* InSb (F-43m) with Si replacing 6.25% of the In atoms (9.0×10²⁰ cm⁻³), ordered neutral dopants, r2SCAN+rVV10 lattice parameters of the pristine host, spin-orbit coupling neglected: LAK on r2SCAN geometries (remark: not checked against measurements) number of free electrons per dopant 1
* InSb (F-43m) with S on 3.12% of the Sb sites (4.5×10²⁰ cm⁻³), periodic array of neutral dopants, at the undoped r2SCAN+rVV10 lattice, no spin-orbit coupling: TASK on r2SCAN geometries (remark: not checked against measurements) number of free electrons per dopant 1
* orthorhombic MgZnO₂ (Pmc2₁) doped with Al at 3.12% of the Mg sites, i.e. 6.6×10²⁰ Al per cm³, periodically doped ordered alloy, neutral impurities, r2SCAN cell parameters from before doping, excluding SOC: DFT-r2SCAN (remark: not checked against measurements) number of free electrons per dopant 1
* heavily Se-doped InN (P6₃mc) at a doping level of 8.9×10²⁰ cm⁻³ (2.78% of N replaced), non-SOC calculation, ordered array of neutral impurities, host at its undoped r2SCAN lattice constants: HSE06 on r2SCAN geometries (remark: not checked against measurements) number of free electrons per dopant 1, calculated band gap of the undoped host 0.660 eV
* Zn₂SnO₄ (P₄₁₂₂):In_Zn 6.25%, 1.5×10²¹ cm⁻³, neutral dopant in a periodic supercell, site coordinated by 6 O, undoped r2SCAN lattice parameters, site symmetry 2, without SOC: HSE06 on r2SCAN geometries (remark: not checked against measurements; another form is close in energy, and other methods may prefer it) number of free electrons per dopant 1
* Zn2SnO4 (P4122) with Mo on 6.25% of the Zn sites (1.5×10²¹ cm⁻³), periodic array of neutral dopants, site beside 6 O, at the undoped r2SCAN lattice, no spin-orbit coupling: LAK on r2SCAN geometries (remark: not checked against measurements; one dopant per cell can't show mixed charge states) number of free electrons per dopant 1
* Cl-substituted γ-InSe (R3m, 6.25% Cl on the Se site, 1.1×10²¹ cm⁻³), layered bulk crystal, neutral dopants repeated periodically, site touching 3 In in the upper half of its layer along z, lattice constants of the undoped crystal (r2SCAN+rVV10), SOC excluded: LAK on r2SCAN+rVV10 geometries (remark: not checked against measurements; one dopant per cell can't show mixed charge states) number of free electrons per dopant 1
* heavily selenium-doped In₂O₃ (Ia-3) with 6.25% indium-site substitution (1.9×10²¹ cm⁻³), neutral dopant in a periodic supercell, site coordinated by 6 O, undoped r2SCAN lattice parameters, site symmetry 1, without SOC: DFT-r2SCAN (remark: not checked against measurements; another form is close in energy, and other methods may prefer it; one dopant per cell can't show mixed charge states) number of free electrons per dopant 1